First-principles data

1. hexagonal perovskite BaVS₃: DFT-PBE net spin moment 0.15 μB per atom
2. sodium indium gallium telluride Na₂InGaTe₄ (space group I4̄2m, no. 121): HSEsol net spin moment 0.00 μB per atom
3. manganese niobium iodide MnNbI₆ (space group Pnnm, no. 58): r2SCAN+U+rVV10 (remark: the magnetic order is undecided) net spin moment 0.50 μB per atom
4. CsPt4Sb2 (space group I4/mmm): r2SCAN+rVV10 net spin moment 0.00 μB per atom
5. CoAuGa₃ intermetallic (space group P4/nmm, no. 129): DFT-r2SCAN net spin moment 0.16 μB per atom
6. bismuth sulfide Bi₂S₁₁ (space group P1̄, no. 2): DFT-r2SCAN net spin moment 0.00 μB per atom
7. cesium magnesium phosphide CsMgP (space group P4/nmm, no. 129): r2SCAN+rVV10 net spin moment 0.00 μB per atom
8. cadmium zinc vanadium oxide CdZnV₄O₈ (space group I4̄, no. 82): r2SCAN+U net spin moment 0.00 μB per atom
9. Na₂CaHg₃Bi₃ intermetallic (space group P6₃/mcm, no. 193): DFT-r2SCAN net spin moment 0.00 μB per atom
10. platinum oxide PtO₂ (space group P3̄m1, no. 164): DFT-PBE net spin moment 0.00 μB per atom
11. thallium silver vanadium oxide TlAgV₂O₆ (space group C2/c, no. 15): DFT-r2SCAN net spin moment 0.00 μB per atom
12. K₃Gd₂Cu₂Mo₄O₂₀ (space group P1, no. 1): DFT-r2SCAN (remark: the magnetic order is undecided) net spin moment 0.48 μB per atom
13. barium nickel fluoride BaNi₂F₆ (space group P4/mmm, no. 123): r2SCAN+U net spin moment 0.00 μB per atom
14. bismuth gallium oxide BiGaO₃ (space group Cm, no. 8): HSE06+D3 net spin moment 0.00 μB per atom
15. lanthanum gold antimonide La₂Au₆Sb₃ (space group R3̄m, no. 166): DFT-r2SCAN net spin moment 0.00 μB per atom
16. BeSiTe₃ (space group C2/m, no. 12): r2SCAN+rVV10 net spin moment 0.00 μB per atom
17. ZnBe2MoN4 (space group I-4): r2SCANh net spin moment 0.00 μB per atom
18. LiBiBr6 (space group R-3): r2SCAN+rVV10 net spin moment 0.00 μB per atom
19. CuHgSeI (space group Pmma): HSE06+D3 net spin moment 0.00 μB per atom
20. Pb2IBrF2 (space group P4mm): r2SCAN+rVV10 net spin moment 0.00 μB per atom
21. CsFeGeO₄ (space group P6₃, no. 173): r2SCAN+U+rVV10 net spin moment 0.00 μB per atom
22. lithium vanadium oxide Li₃VO₄ (space group Cmcm, no. 63): DFT-r2SCAN net spin moment 0.00 μB per atom
23. rubidium palladium hydride Rb₂PdH₄ (space group P4₂/mnm, no. 136): DFT-r2SCAN net spin moment 0.00 μB per atom
24. MoNi intermetallic (space group Pmma, no. 51): DFT-r2SCAN net spin moment 0.00 μB per atom